Computed values

At the PET-OMat-S (machine-learned potential) level, the (110) surface of HfTiGe2Si2 in F222 (8.7 Å film) shows a surface energy γ of 1.72 J/m².

At the LAK level, Hf2TiZr3N4 in Cm (remark: doubtful: it includes the strain energy of another functional's geometry) shows a formation enthalpy of -1.41 eV/atom.

At the optB88-vdW level, the (11-20) surface of GaAl2P3 in P3m1 (7.7 Å film) shows an ionization potential of 5.81 eV.

According to PBEsol, the (100) surface plane of ordered Ga0.5Al0.5 in Cmmm (6.1 Å thin film) has a nearest-neighbor distance averaged over all atoms of 2.826 Å, a z_max − z_min of the slab's atomic positions of 4.257 Å and a shortest interatomic distance of 2.768 Å.

According to HSE06, substitutional Ba on the Na site in NaH in I4/mmm (+1% biaxial strain in the (001) plane, 1/16 doping) has a calculated max. energy gap near E_F of 3.670 eV and a calculated E_gap (HOMO-LUMO) of 0.000 eV.

According to r²SCAN+D3(BJ), a sheet of Sb2Te3 has a conduction band minimum below the vacuum level of 4.15 eV.

At the PBEsol level, substitutional Hf on the Sc site in KScO2 in R-3m (25% Hf substitution) shows a length of lattice vector a of 3.206 Å, a unit-cell parameter c of 18.21 Å, an average distance from the dopant site to its 6 nearest neighbors of 2.122 Å and a ΔV_atom/V_atom of 0.829 %.

At the r2SCAN level, ordered Cd0.75Hg0.25Se in Pc shows an atomic volume of 29.1 Å³ per atom.